Q: What does TASK give for ScCuSrTe3 in Cmcm?
A: The theoretical TASK lowest direct band gap minus fundamental band gap is 0.21 eV.

Task: estimate the r2SCAN+rVV10 with HSE06 band edges result for Rh(111)/Y2SiO5(−111).
Answer: Φ_Bn 3.19 eV

Q: What does r2SCAN+rVV10 give for Pm-3n Cr3Si(100) on Fm-3m CoSi2(111)?
A: The work of separation is 4.07 J m⁻², the shortest distance across the interface is 2.30 Å and the ΔΦ (Cr3Si relative to CoSi2) is -1.09 eV.

Task: estimate the r2SCAN+rVV10 with HSE06 band edges result for Fm-3m Ir(111) on a R-3m AgScO2(0001) substrate, fit 3 (remark: this method failed a lab check: a barrier's change between two metals on one substrate).
Answer: Φ_Bn 2.91 eV and Φ_Bp 0.607 eV

Q: What does r2SCAN+rVV10 give for P6/mmm YCo5(0001)/R-3m Sb2Te2Se(0001) (remark: this method failed a lab check: work of separation)?
A: The work of separation is 1.99 J m⁻².

Q: What does r2SCAN+rVV10 give for Fm-3m CaTe(100)/Fm-3m PbPo(100)?
A: The work of separation is 0.733 J m⁻², the shortest distance across the interface is 3.24 Å and the interfacial dipole energy is -0.444 eV.

Q: What does r2SCAN+rVV10 with HSE06 band edges give for F-43m GaN(110) with a P4/nmm SrHBr(001) overlayer?
A: The hole barrier from SrHBr into GaN is -0.817 eV and the electron barrier from GaN into SrHBr is 0.956 eV.

Task: estimate the r2SCAN+rVV10 result for C2/m MnPS3(001)/P63/mmc MoSe2(0001).
Answer: work of separation 0.341 J m⁻², shortest distance across the interface 3.78 Å and interfacial dipole energy -0.145 eV

Q: What does r2SCAN+rVV10 with HSE06 band edges give for single-layer GeSe/Cr(110) (remark: the sheet didn't stay whole; this method failed a lab check: a barrier's change between two contacts, against spectra)?
A: The Φ_Bn is 0.926 eV and the Φ_Bp is 0.945 eV.

Task: estimate the r2SCAN+rVV10 result for I4/mmm MoSi2(101) on Fd-3m La2Hf2O7(110) (remark: this method failed a lab check: work of separation).
Answer: work of separation 0.876 J m⁻²

Task: estimate the r2SCAN+rVV10 result for Fm-3m K2Te(111)/P-3m1 CaCd2As2(0001).
Answer: work of separation 0.420 J m⁻², shortest distance across the interface 2.79 Å and interfacial dipole energy -1.98 eV

Q: What does r2SCAN+rVV10 give for I4/mmm BaO2(110) on Pnnm OsSb2(010)?
A: The work of separation is 0.356 J m⁻², the shortest distance across the interface is 3.40 Å and the interfacial dipole energy is -1.41 eV.

Task: estimate the r2SCAN+rVV10 result for I4/mmm NbPd3(001)/Fm-3m Cu(100), fit 2.
Answer: work of separation 3.52 J m⁻², shortest distance across the interface 2.45 Å and ΔΦ (NbPd3 relative to Cu) 0.213 eV

Task: estimate the r2SCAN+rVV10 result for Ni(111) on ZrO2-ended BaZrO3(001) (cubic perovskite structure) (remark: this method failed a lab check: a work of adhesion's change between two substrates).
Answer: work of separation 1.56 J m⁻², work of adhesion (capped at twice the metal surface energy) 1.56 J m⁻² and equilibrium contact angle 112 °

Task: estimate the HSE06 with r2SCAN's spin-orbit shift result for CdCl2/BiOBr bilayer.
Answer: theoretical band gap of BiOBr 3.08 eV and theoretical band gap of CdCl2 5.39 eV

Task: estimate the r2SCAN result for Ag alloyed with Ca (T = 550 K).
Answer: free energy change per solute atom on segregation from the bulk to grain boundaries -0.487 eV, segregation energy at the most favourable site -0.700 eV and volume increase per atom of solute in solid solution 10.4 Å³

Task: estimate the r2SCAN+rVV10 result for ZrSeS/antimonene bilayer (remark: unreliable, as it has next to no gap).
Answer: E_b 12.9 meV/Å², interlayer distance d 3.47 Å and interface dipole potential step 0.222 eV

Q: What does r2SCAN give for MgBa2AsP in Cmc21?
A: The theoretical electronic band gap is 1.13 eV.

Q: What does r2SCAN give for MgMo on amorphous ZrO2 (remark: a learned potential made the glass)?
A: The work function of the separated electrode is 3.50 eV and the W_sep (unrelaxed) is 2.05 J m⁻².

Q: What does r2SCAN+rVV10 with HSE06 band edges give for P42/mnm MgF2(110) on Ibam Ba2ZnBi2(110)?
A: The hole barrier from MgF2 into Ba2ZnBi2 is -8.36 eV and the electron barrier from Ba2ZnBi2 into MgF2 is 1.24 eV.

Task: estimate the r2SCAN+rVV10 result for P3221 SiO2(01-11) on Fd-3m C(110).
Answer: work of separation 1.58 J m⁻² and shortest distance across the interface 1.41 Å

Q: What does r2SCAN give for α-Ga4GeO8?
A: The crystal density is 5.65 g/cm³, the E_hull (compound itself excluded from the hull) is 1 meV/atom and the cohesive energy per atom is 4.94 eV atom⁻¹.

Task: estimate the r2SCAN+rVV10 with HSE06 band edges result for Pnma Ni2Si(001) on Pnna BiTaO4(010) (remark: this method failed a lab check: a barrier's change between two metals on one substrate).
Answer: Φ_Bn 1.45 eV and Φ_Bp 2.76 eV

Q: What does r2SCAN+rVV10 give for P4/mmm TiAl(110)/I4122 CdAs2(100), fit 3 (remark: this method failed a lab check: work of separation)?
A: The work of separation is 1.92 J m⁻².